{"compound": "indium chromium fluoride InCrF3", "space_group": "C2/m", "method": "r2SCAN+U+rVV10", "computed VBM–CBM gap [eV]": 1.2}
{"compound": "IrS2", "space_group": "Pnma", "system": "Ir vacancy, site 4c at 0.3 0.25 0.06, in the growth that favours it most", "method": "r2SCAN with HSE06 band edges", "remark": "further charges may be stable", "charge-state -1 formation energy (E_F at the VB maximum) [eV]": 1.87, "charge-state -2 formation energy (E_F at the VB maximum) [eV]": 2.74, "charge-state -3 formation energy (E_F at the VB maximum) [eV]": 3.85}
{"compound": "intermetallic IrGa3 (1 1 1) surface", "space_group": "P4_2/mnm", "system": "terminated by half a plane of Ga, with Ga beneath, from the bulk band edges", "method": "r2SCAN", "E_vac − E_VBM [eV]": 4.6}
{"compound": "ZnVSF5", "space_group": "P-1", "system": "(100) surface, ending in F over S and, on the other side, ending in F over F", "method": "r2SCAN", "averaged surface energy E_surf [J/m2]": 0.26, "mean surface stress (f_xx + f_yy)/2 (tension positive) [N/m]": 0.1}
{"compound": "silver gallium aluminum telluride Ag2GaAlTe4", "space_group": "I-4", "system": "(1 0 1) facet, Ag-terminated, with Te, Ag, Te and Al beneath, from the bulk band edges", "method": "HSE06", "E_vac − E_CBM [eV]": 3.8}
{"compound": "MoS2", "space_group": "P63/mmc", "system": "Cl on S's site", "method": "HSE06", "remark": "further charges may be stable; The perfect crystal gains by a distortion that a defect or a carrier set off in another calculation, so it is probably unstable at 0 K, and these numbers are for the undistorted form", "(+1/0) CTL above the VBM [eV]": 1.00, "(+1/0) CTL below the CBM [eV]": 0.74}
{"compound": "rhombohedral Ni3S2 (11-20) surface", "system": "terminated by half a plane of Ni, with 2 Ni beneath and, on the other side, terminated by half a plane of Ni, with 2 S beneath", "method": "r2SCAN", "averaged surface energy E_surf [J/m2]": 1.19, "mean surface stress (f_xx + f_yy)/2 (tension positive) [N/m]": 0.1}
{"compound": "strontium scandium sulfide SrSc2S4", "space_group": "Pnma", "system": "interstitial hydrogen atom (H_i)", "method": "r2SCAN with HSE06 band edges", "(+1/−1) CTL above the VBM [eV]": 1.88, "(+1/−1) CTL below the CBM [eV]": 0.45}
{"compound": "LiNbO3-type ZnGeO3", "space_group": "R3c", "system": "fluorine incorporated on the oxygen sublattice (F_O)", "method": "HSE06", "(+1/0) CTL above the VBM [eV]": 3.67, "(+1/0) CTL below the CBM [eV]": 0.01}
{"compound": "Ag2BeSiS4 (1 1 2) surface", "space_group": "I-4", "system": "terminated by half a plane of S, with Ag2BeSi beneath, from the bulk band edges", "method": "HSE06", "E_vac − E_CBM [eV]": 3.2}
{"compound": "monoclinic HfO2", "space_group": "P2_1/c", "system": "magnesium–carbon complex (Mg_Hf–C_O)", "method": "HSE06", "remark": "the host may rearrange around C_O–Mg_Hf(+4); C_O–Mg_Hf(+4) may not be converged; the host may rearrange around C_O(+6); C_O(+6) may not be converged; the host may rearrange around Mg_Hf(+2)", "binding energy E_b (> 0 is attractive) for Fermi level at the host's own trapped hole's level [eV]": 1.18}
{"compound": "LiC5H3O4N2·H2O", "space_group": "P1", "method": "r2SCAN+rVV10", "energy per unit area required to peel a layer from the bulk [meV/Å^2]": 28.3, "E_exfol/atom [meV atom⁻¹]": 85, "electrostatic potential step across the monolayer [eV]": 0.80, "vertical distance between the top and bottom atoms of a layer [angstrom]": 2.83, "interlayer d-spacing of the bulk [angstrom]": 3.04}
{"compound": "CaCrSi4O10", "space_group": "P4/ncc", "system": "Ca–Cr exchange defect, charge: 0", "method": "r2SCAN+U", "energy cost of swapping two nearby atoms [eV]": 1.96}
{"compound": "monoclinic ZrO2", "space_group": "P21/c", "system": "Hf on Zr's site next to Sc on Zr's site", "method": "HSE06", "binding energy E_b (> 0 is attractive) for E_F = E_v + E_g/2 [eV]": 0.01, "binding energy E_b (> 0 is attractive) for n-type limit, E_F = E_c [eV]": 0.01, "binding energy E_b (> 0 is attractive) for neutral pair from neutral constituents [eV]": 0.00}
{"compound": "LiAsO3 (1 1 0) surface", "space_group": "C2/c", "system": "terminated by O (out of AsO2), with AsO (out of AsO2) and O beneath", "method": "r2SCAN", "outward relaxation of surface O atoms relative to the slab center [angstrom]": -0.08}
{"compound": "2H-CuScO2", "system": "scandium self-interstitial (Sc_i)", "method": "r2SCAN with HSE06 band edges", "remark": "further charges may be stable", "no-phonon line energy for hole trapping by the defect in charge state +2 [eV]": 1.93, "Franck–Condon shift for hole capture at charge +2 [eV]": 0.61, "mean energy of the phonons coupled to hole capture by a centre of charge +2 [meV]": 54, "classical barrier ΔE_b for non-radiative hole capture in the +2 charge state [eV]": 0.72, "PL band maximum ħω_max for radiative capture of a VBM hole in charge state +2 [eV]": 1.32, "spectral width of the emission at T = 300 K (h⁺ capture, initial q = +2) [eV]": 0.48}
{"compound": "Mg2SnSiAs4", "space_group": "I-4", "system": "Sn on Mg's site, site 2a at 0 0 0", "method": "r2SCAN+rVV10 with HSE06 band edges", "(+2/+1) CTL above the VBM [eV]": 1.21, "(+2/+1) CTL below the CBM [eV]": 0.69, "(+1/0) CTL above the VBM [eV]": 1.35, "(+1/0) CTL below the CBM [eV]": 0.54, "(0/−2) CTL above the VBM [eV]": 1.86, "(0/−2) CTL below the CBM [eV]": 0.03}
{"compound": "beta-Si3N4", "system": "silicon–phosphorus complex (Si_N–P_Si)", "method": "r2SCAN", "remark": "P_Si–Si_N(-2) can rearrange into a lower defect; P_Si–Si_N can rearrange into a lower defect", "binding energy E_b (> 0 is attractive) for (P_Si-Si_N)^-2 formed from P_Si^-1 + Si_N^-1 [eV]": 3.47}
{"compound": "erbium copper tin sulfide Er3CuSnS7", "space_group": "P6_3", "system": "(11-20) facet, terminated by half a plane of Cu2Sn2S2, with ErS2 beneath, from the bulk band edges", "method": "r2SCAN", "remark": "4f levels left out", "E_vac − E_CBM [eV]": 4.2}
{"compound": "BaAuSeF", "space_group": "Cmme", "system": "(110) surface, ending in half a plane of Au over BaSeF, from the bulk band edges", "method": "HSE06", "E_vac − E_CBM [eV]": 2.2}
{"compound": "Ag2Ti2P2S11", "space_group": "Pnma", "method": "r2SCAN+rVV10", "E_form [eV per atom]": -0.7}
{"compound": "MnP-type MoAs (0 0 1) surface", "system": "As-terminated, with Mo beneath", "method": "r2SCAN", "outward relaxation of surface As atoms relative to the slab center [angstrom]": 0.05}
{"compound": "scandium zinc nitride Sc3ZnN", "space_group": "Pm-3m", "system": "(1 0 0) facet, ScZn-terminated, with Sc2N beneath", "method": "r2SCAN", "WF [eV]": 2.9}
{"compound": "intermetallic WMo (0 0 1) surface", "space_group": "P4/nmm", "system": "terminated by 2 Mo, with WMo beneath and, on the other side, WMo-terminated, with 2 W beneath", "method": "r2SCAN", "averaged surface energy E_surf [J/m2]": 3.78, "mean surface stress (f_xx + f_yy)/2 (tension positive) [N/m]": 2.9}